1. monoclinic ZrO2 (P21/c), Ta_Zr–Cl_O center, charge -1, spin 1/2, on the O site with 3 Zr at a mean 2.09 Å, about C1 symmetry, nucleus: Zr with 6 O at 2.03 to 2.26 Å and 1 Cl at 2.60 Å, 3.64 Å from the atom with the most spin: HSE (remark: hardly checked against measurements for such a metal; this charge is never the stable one; the isotropic part lacks core polarization) axial ⁹¹Zr hyperfine coupling b (A∥ = a + 2b) -0.93 MHz